| Crystal | Space group | Case | Theory | Remark | Result |
|---|---|---|---|---|---|
| MnAg3Se4 | I-42m, no. 121 | (100) face, 14.6 Å film | DFT-HSE06 | - | maximum spin magnetic moment on a single atom 3.925 μB |
| Sn2Ge7Si3 | Cm, no. 8 | - | DFT-PBEsol | - | bulk modulus 66 GPa |
| In2Al5Sb7 | I-4m2 | Si substituting for Al (site 3 of 3), 1 in 10 | DFT (LDA) | doubtful: it includes the strain energy of another functional's geometry | energy of substitution 1.43 eV |
| V3Mo2Pd | P4/mmm, no. 123 | - | DFT-HSE06 | - | DOS within ~0.4 eV of EF 0.734 states/eV per atom |
| tantalum phosphide | I41md, no. 109 | (100) face, 9.9 Å film | DFT-r2SCAN | - | average nearest-neighbor distance ⟨dNN⟩ 2.468 Å; height difference between the highest and lowest nuclei in the film 8.479 Å; shortest interatomic distance 2.373 Å |
| Ti8CN4 | R-3m | neutral Ar interstitial, 26-atom cell, from the pure elements | DFT-HSE06 | doubtful: it includes the strain energy of another functional's geometry | E_f 8.00 eV |
| YNb2B6 | - | film, in (10-10) orientation,, about 14 Å thick ({11-20} on the underlying hexagonal axes) | DFT-PBEsol | - | length of lattice vector a 3.442 Å; length of lattice vector b 5.441 Å; average nearest-neighbor distance ⟨dNN⟩ 2.002 Å; thickness between the outermost atoms 12.58 Å |
| RbSrSb | P4/nmm, no. 129 | - | GW (G0W0 from r2SCAN) | - | calculated widest band gap in the vicinity of the Fermi level 2.007 eV; calculated energy gap between occupied and unoccupied states 2.007 eV |
| NbPtGe | P-6m2 | (11-20) surface, 10.8 Å film | MS-PBEl | - | DOS within ~0.2 eV of EF 0.626 states/eV per atom |
| Ga4BP5 | R3m, no. 160 | (11-20) face, 3.7 Å film | HISS | - | calculated minimum direct band gap 2.874 eV |
| Ta2CoIrGe2 | Pmc21, no. 26 | - | DFT (LDA) | doubtful: it includes the strain energy of another functional's geometry | ΔHf -0.49 eV per atom |
| Hf2IrAl8 | P4/mmm | neutral C interstitial, 33-atom cell, from the pure elements | DFT-PBEsol | - | E_f 0.67 eV |
| vanadium dioxide | P-1, no. 2 | (100) face, 4.6 Å film | DFT-r2SCAN | - | surface energy 1.13 J/m^2 |
| ordered Ga0.25Al0.75N | P-4m2, no. 115 | neutral Al vacancy (site 1 of 2), 32-atom cell | DFT-PBEsol | doubtful | total spin moment per cell 0.375 μB; maximum spin magnetic moment on a single atom 0.068 μB |
| ZrMoN2 | P31m, no. 157 | (10-10) face, 15.1 Å film | DFT-r2SCAN | - | average nearest-neighbor distance ⟨dNN⟩ 2.050 Å; height difference between the highest and lowest nuclei in the film 13.82 Å; shortest interatomic distance 1.817 Å |
| In5P2As2Sb | Cm | (010) surface, 4.3 Å film | DFT-r2SCAN | - | E_vac − E_CBM 3.47 eV |